According to optB88-vdW, AlAs$_{2}$In$_{2}$Sb [P$\bar{3}$m1] (on the lattice of In2AlP2Sb) has a density of states within about 0.2 eV of the Fermi energy of 0.465 states/eV per atom. According to DFT (PBEsol), W2CoNiAl4 [P4mm] has a density of states within about 0.2 eV of the Fermi energy of 0.553 states/eV per atom, an arithmetic mean of the Voigt and Reuss shear moduli of 84.60 GPa, a VRH-averaged elastic modulus E of 221.8 GPa, a second-order elastic constant C$_{11}$ of 371.0 GPa, a second-order elastic constant C$_{12}$ of 92.55 GPa and a second-order elastic constant C$_{13}$ of 147.3 GPa. At the SCAN+rVV10 level, CrSi$_{4}$Ti$_{3}$ [R$\bar{3}$m] shows a density of states within about 0.2 eV of the Fermi energy of 0.497 states/eV per atom. At the r2SCAN meta-GGA level, Hf₃SSeTe₄ [P3m1, No. 156] (under 8 GPa pressure) shows a density of states within about 0.2 eV of the Fermi energy of 0.232 states/eV per atom. At the r2SCAN meta-GGA level, Ba$_{2}$LiO$_{6}$Ru [Fm$\bar{3}$m] shows a density of states within about 0.2 eV of the Fermi energy of 0.585 states/eV per atom, an arithmetic mean of the Voigt and Reuss shear moduli of 49.47 GPa, a VRH-averaged elastic modulus E of 126.6 GPa, a Voigt-Reuss-Hill Poisson ratio ν$_{VRH}$ of 0.279, a longitudinal sound velocity v$_{l}$ (polycrystalline) of 5.153 km s⁻¹ and a shear sound speed (polycrystalline) of 2.851 km s⁻¹. According to OFR2, Sr3Zn4Si2 [C2/m] (at 3 GPa) has a density of states within about 0.2 eV of the Fermi energy of 0.426 states/eV per atom. At the r2SCAN meta-GGA level, Ga$_{2}$Ti [Cmmm] (-1.2% uniaxial strain along [010]) shows a density of states within about 0.2 eV of the Fermi energy of 0.365 states/eV per atom, a strain energy per atom of 1.376 meV per atom and a stress along the uniaxial loading direction (positive for tension) of -2.060 GPa. According to HSE06 hybrid DFT, GaInNb$_{2}$Pd$_{4}$ [Pmmm] (+6.75% shear strain between [001] and [100]) has a density of states within about 0.2 eV of the Fermi energy of 0.505 states/eV per atom, a strain energy per atom of 21.19 meV per atom and a σ$_{shear}$ of 6.270 GPa. According to DFT (PBEsol), CoIrSi$_{2}$W$_{2}$ [R$\bar{3}$m] (on the lattice of W2CoNiSi2) has a density of states within about 0.2 eV of the Fermi energy of 0.545 states/eV per atom. At the HSE12s level, TiOsFeAl [F-43m] (+2.4% biaxial strain in the (001) plane) shows a density of states within about 0.2 eV of the Fermi energy of 0.208 states/eV per atom, a spin polarization near E$_{F}$ of 90.05 % and a largest on-site spin moment of 3.352 μB. At the DFT-LDA level, T′-CuLa$_{2}$O$_{4}$ shows a density of states within about 0.2 eV of the Fermi energy of 0.168 states/eV per atom. According to DFT (PBEsol), SnHg2STe2 [P-3m1] has a density of states within about 0.2 eV of the Fermi energy of 0.285 states/eV per atom. According to r2SCAN+SOC, CoFeTi$_{2}$ [P4/mmm] (on the lattice of Ti2FeIr) (remark: doubtful) has a density of states within about 0.2 eV of the Fermi energy of 0.474 states/eV per atom, a largest on-site spin moment of 1.521 μB and a maximum magnitude of the site-projected orbital moment of 0.044 μB. According to DFT-LDA, Bi$_{2}$S$_{4}$Sc [R$\bar{3}$m] has a density of states within about 0.2 eV of the Fermi energy of 0.425 states/eV per atom. At the LDA (VWN) level, AuCa$_{6}$Pt$_{2}$ [P$\bar{3}$1m] shows a density of states within about 0.2 eV of the Fermi energy of 0.566 states/eV per atom. At the PBEsol+SOC level, TiCo4Ge3 [I4/mmm] shows a density of states within about 0.2 eV of the Fermi energy of 0.888 states/eV per atom, a largest on-site spin moment of 0.730 μB and a maximum magnitude of the site-projected orbital moment of 0.035 μB. According to r2SCAN meta-GGA, AsPaTe [P4/nmm] has a density of states within about 0.2 eV of the Fermi energy of 0.748 states/eV per atom. At the LAK level, NbTe$_{4}$W [Cm] shows a density of states within about 0.2 eV of the Fermi energy of 0.443 states/eV per atom. According to DFT (PBEsol), CdCu$_{7}$ [Fm$\bar{3}$m] (+1.5% uniaxial strain along [001], other dimensions held) has a density of states within about 0.2 eV of the Fermi energy of 0.316 states/eV per atom, a strain energy per atom of 1.372 meV per atom and a stress along the uniaxial loading direction (positive for tension) of 2.568 GPa. At the vdW-DF-C09 level, YHf2Al4 [I4/mmm] (+1.6% biaxial strain in the (001) plane) shows a density of states within about 0.2 eV of the Fermi energy of 0.849 states/eV per atom. According to r2SCAN meta-GGA, CuTiV$_{2}$ [P4mm] (on the lattice of TiNb2Cu) has a density of states within about 0.2 eV of the Fermi energy of 1.366 states/eV per atom and a mean Fermi velocity ⟨v$_{F}$⟩ of 2.057 10⁵ m/s. At the OFR2 level, CPb$_{2}$Si [R3m] shows a density of states within about 0.2 eV of the Fermi energy of 0.318 states/eV per atom. According to TASK, D019 SnTi$_{3}$ (remark: doubtful: the average over energy may be far from the value at the Fermi level itself, and can even change the other way) has a density of states within about 0.2 eV of the Fermi energy of 0.950 states/eV per atom. At the DFT-LDA level, FeIrLaSn$_{2}$ [I$\bar{4}$m2] (remark: not the ground state) shows a density of states within about 0.2 eV of the Fermi energy of 1.313 states/eV per atom, a spin polarization near E$_{F}$ of -34.49 % and a largest on-site spin moment of 2.011 μB.